Simulation summary

DFT (r2SCAN) run on Ba5Zn2(BO3)4F2 (space group C2/c) finished: rms displacement u_rms of F along [100] at T = 298 K = 0.136 angstrom, root mean square displacement (RMSD) of F along the crystallographic b axis at 298 K = 0.111 angstrom, root mean square atomic displacement (F, ∥ c, 298 K) = 0.103 angstrom
DFT (r2SCAN) run on Zr4CuP (zirconium copper phosphide) (space group P4/mcc, no. 124) finished: root mean square atomic displacement (Zr, ∥ c, 298 K) = 0.074 angstrom, u_rms,⊥c(Zr, 298 K) = 0.074 angstrom, root mean square atomic displacement (Cu, ∥ c, 298 K) = 0.086 angstrom, u_rms,⊥c(Cu, 298 K) = 0.081 angstrom, root mean square atomic displacement (P, ∥ c, 298 K) = 0.097 angstrom, u_rms,⊥c(P, 298 K) = 0.073 angstrom
r2SCAN+rVV10 run on ZnInAlTe4 (zinc indium aluminum telluride) (space group I-4, no. 82) finished: root mean square atomic displacement (Zn, ∥ c, 298 K) = 0.130 angstrom, u_rms,⊥c(Zn, 298 K) = 0.128 angstrom, root mean square atomic displacement (In, ∥ c, 298 K) = 0.125 angstrom, u_rms,⊥c(In, 298 K) = 0.118 angstrom, root mean square atomic displacement (Al, ∥ c, 298 K) = 0.112 angstrom, u_rms,⊥c(Al, 298 K) = 0.124 angstrom
DFT (r2SCAN) run on RaAc2PtO5 (space group P4/mbm) finished: root mean square atomic displacement (O, ∥ c, 298 K) = 0.092 angstrom, u_rms,⊥c(O, 298 K) = 0.100 angstrom
DFT (r2SCAN) run on Fe2MgSr4O6S2 (space group P-4m2, no. 115) finished: root mean square atomic displacement (Sr, ∥ c, 298 K) = 0.077 angstrom, u_rms,⊥c(Sr, 298 K) = 0.081 angstrom, root mean square atomic displacement (Mg, ∥ c, 298 K) = 0.082 angstrom, u_rms,⊥c(Mg, 298 K) = 0.099 angstrom, root mean square atomic displacement (Fe, ∥ c, 298 K) = 0.073 angstrom, u_rms,⊥c(Fe, 298 K) = 0.064 angstrom
DFT (r2SCAN) run on Eu2SiO3Cl2 (space group I4/m, no. 87) finished: root mean square atomic displacement (Cl, ∥ c, 298 K) = 0.182 angstrom, u_rms,⊥c(Cl, 298 K) = 0.131 angstrom
DFT (r2SCAN) run on LiSr3As2H (space group Pnma) finished: rms displacement u_rms of Li along [100] at T = 298 K = 0.128 angstrom, root mean square displacement (RMSD) of Li along the crystallographic b axis at 298 K = 0.113 angstrom, root mean square atomic displacement (Li, ∥ c, 298 K) = 0.138 angstrom, rms displacement u_rms of Sr along [100] at T = 298 K = 0.097 angstrom, root mean square displacement (RMSD) of Sr along the crystallographic b axis at 298 K = 0.103 angstrom, root mean square atomic displacement (Sr, ∥ c, 298 K) = 0.106 angstrom
DFT (r2SCAN) run on WBaTeO5F2 (space group P2_1/c, no. 14) finished: rms displacement u_rms of Te along [100] at T = 298 K = 0.094 angstrom, root mean square displacement (RMSD) of Te along the crystallographic b axis at 298 K = 0.100 angstrom, root mean square atomic displacement (Te, ∥ c, 298 K) = 0.082 angstrom, rms displacement u_rms of O along [100] at T = 298 K = 0.122 angstrom, root mean square displacement (RMSD) of O along the crystallographic b axis at 298 K = 0.129 angstrom, root mean square atomic displacement (O, ∥ c, 298 K) = 0.112 angstrom